Calculated properties

crystal, case, theory, remark, initial-state energy relative to the isolated neutral dangling bond and gas-phase HF [eV]
"C dangling bond on a C adatom above a subsurface second-layer C, back-bonded to three Si, near the interface of SiO2 with the polar (0001) and (000-1) faces of 4H-SiC", "0.5 Å into the amorphous SiO2 from interface 1, the Si face, (0001), of 4H-SiC against SiO2, total charge 0, reaction: C• + HF → C-F + H", r2SCAN+rVV10, "one path at one site in one model; the released atom ends up bonded, not free; an end point may not be fully relaxed; the path dips below its start; not checked against measurements", -0.49
"unsaturated Si bond on an Si atom bonded to one Ge, one O and one Si near the interface of HfO2/SiO2 on Si0.5Ge0.5(001) with the in-plane lattice constant of Si", "0.4 Å into the Si0.5Ge0.5 from interface 4, the lower (001) face of Si0.5Ge0.5 against SiO2, total charge 0, reaction: among the atoms of Si• + HF, a step that breaks Hf-F and forms Si-F", LC-ωPBE, one path at one site in one model; the reactants have a lower arrangement; not checked against measurements, -1.90